We ran HSE06 on NiMn15O32 [R-3m] and found that its sizes of the largest moments within atomic spheres (Mn) is 2.70 μB.